Simulation summary

Within r²SCAN, Sr4Rh2TiO9 [P321] is found to have an energy above the hull (EAH) of 0.0 meV/atom, a cohesive energy of the solid of 5.58 eV/atom and a mass density of 5.78 g/cm3.

Na2PbNiF6 [C2/m] was studied in r²SCAN+U, where its energy above the hull (EAH) equals 79 meV/atom, its mass density equals 4.94 g/cm3 and its DFT+SOC formation energy equals -2.554 eV/atom.